First-principles data

the gas-phase dissociation HfCl2(NH2) → HfCl(NH2) + Cl | ωB97M-V//ωB97X-D3(BJ) (remark: not checked against measurements; the spin-orbit correction may lower a closed shell slightly too much) | D_0 5.14 eV
gas-phase dissociation Mg(OH)(OMe) → Mg(OMe) + OH | ωB97M-V//ωB97X-D3(BJ) (remark: not checked against measurements) | D_0 4.68 eV
gas-phase dissociation SiH(OMe) → Si(OMe) + H | ωB97M-V//ωB97X-D3(BJ) (remark: not checked against measurements) | D_0 3.22 eV
the gas-phase dissociation Me2C=CH2 → CH3C(CH)CH3 + H, parent molecule: isobutene | B2GP-PLYP-D3(BJ)//ωB97X-D3(BJ) (remark: not checked against measurements) | D_0 4.72 eV